Cl/Si0.5Ge0.5(100)-(2×1) at a coverage of 1 Cl per dimer atom, recoil ejection of GeCl from the surface, kick 50° from the outward normal at a random open azimuth to the group GeCl as a whole, which has 2 Ge-Ge and 1 Ge-Si bonds to the surface and whose Ge lies 2.05 Å below the highest atom, 1.22 nm² cell at 0 K | r²SCAN (remark: on a coarse k-mesh that may miss the band edges) | theoretical band gap of the slab (before the kick) 1.51 eV
fluorinated α-Al2O3(0001), with 15.3 bridging F per nm², recoil ejection of Al from the surface, kick along the outward normal to the Al atom, which has 6 Al-O bonds to the surface and lies 2.89 Å below the highest atom, 1.37 nm² cell at 0 K | r²SCAN (remark: on a coarse k-mesh that may miss the band edges) | theoretical band gap of the slab (before the kick) 7.76 eV